DFT results

| compound | space group | theory | result | lab value |
|---|---|---|---|---|
| tetragonal CNTaTi | #123 | GGA-PBEsol | min. optical phonon freq. at Γ (imag. as negative) 216.7 cm^-1; ab-plane electron-phonon resistivity at 300 K 19.11 μΩ·cm; phonon contribution to the c-axis resistivity at 300 K 15.01 μΩ·cm; electron-phonon coupling parameter 0.809; electronic mean free path at T = 300 K 4.540 nm | - |
| bcc Na | - | GGA-PBEsol | density 1.052 g/cc; average distance from each atom to its closest neighbor 3.612 angstrom; a-axis lattice constant 4.171 angstrom; average of the 8 shortest interatomic distances from the Na site 3.612 angstrom | density = 0.97 g/cm³ (β, bcc, 293 K), a = 4.28 Å (bcc, 298 K) |